DFT results

| Compound | System | Method | Remark | Log10 of the net rate per site in s⁻¹, ignoring competing reactions (150 °C) | Log10 of the net rate per site in s⁻¹, ignoring competing reactions (250 °C) | Log10 of the net rate per site in s⁻¹, ignoring competing reactions (350 °C) |
|---|---|---|---|---|---|---|
| amorphous SiO2 with 4.1 OH per nm² | reaction O-H* + Ru(acac)2(CO)2 → O-Ru(acac)(CO)2* + Hacac (Ru(acac)2(CO)2 = bis(acetylacetonato)dicarbonylruthenium) at a full inhibitor layer of acetic acid (bound by AcOH + OH* → C2H3O2* + H2O; 3.4 per nm²), less one molecule per cell,, 1.45 nm² cell, gas at 10 Pa | transition-state theory on ωB97M-V//r2SCAN+rVV10 | not checked against measurements; one patch of a glass that a learned potential made; the slab has a lower form; with estimated vibrations | -6.9 | -6.3 | -5.8 |